Hf2TiRu (P4/mmm, #123)
functional: MACE-MPA-0 (machine-learned potential)
lowest zone-center optical phonon frequency (negative if imaginary): 78.56 1/cm

Co7Ni3 (C2/m)
functional: PBEsol
ΔEf: 0.00 eV per atom